First-principles data

formula  symmetry  system  method  remark  result
KCdFBrCl  P1  -  GGA-PBEsol  doubtful  harmonic mean of the directional hole effective masses 3.411 m_0
Ge7Se6Te  C2/m, no. 12  -  GAM  -  harmonic mean of the directional hole effective masses 0.116 m_0
zinc tin trioxide  R32, no. 155  -  DFT-LDA  -  harmonic mean of the directional hole effective masses 1.626 m_0; polycrystalline shear modulus in the Voigt-Reuss-Hill approximation 62.95 GPa; VRH-averaged elastic modulus E 169.8 GPa; elastic stiffness constant C11 298.8 GPa; elastic stiffness constant C12 169.8 GPa
spinel trisilicon tetranitride  -  -  GFN1-xTB (tight binding)  -  harmonic mean of the directional hole effective masses 0.898 m_0
BiSrO3  P21/c, no. 14  -1.5% biaxial strain in the (010) plane  r²SCAN  doubtful  harmonic mean of the directional hole effective masses 0.902 m_0
Rb2SiH6  Fm-3m, no. 225  -3% biaxial strain in the (111) plane  r²SCAN  -  harmonic mean of the directional hole effective masses 1.390 m_0; E(ε) − E(0) 3.794 meV per atom; average in-plane stress (σxx + σyy)/2 (tensile > 0) -1.307 GPa
Ga2InSc2N5  I4mm, no. 107  -  r2SCAN+rVV10  -  harmonic mean of the directional hole effective masses 0.670 m_0
HgMg4O5  C2/m, no. 12  -  r²SCAN  -  harmonic mean of the directional hole effective masses 2.329 m_0
I2Br  C2  -0.5% uniaxial strain along [100]  rev-vdW-DF2  -  harmonic mean of the directional hole effective masses 0.807 m_0; E(ε) − E(0) 0.058 meV per atom; uniaxial tensile stress (negative in compression) -0.044 GPa
Cd3Mg2Se4Te  Imm2, no. 44  -  GGA-PBEsol  doubtful  harmonic mean of the directional hole effective masses 0.306 m_0
C3H5NTe2  P-1, no. 2  -  r2SCAN+D3(BJ)  doubtful  harmonic mean of the directional hole effective masses 2.258 m_0
InGa3O6  Cm  -  TPSS  doubtful  harmonic mean of the directional hole effective masses 1.536 m_0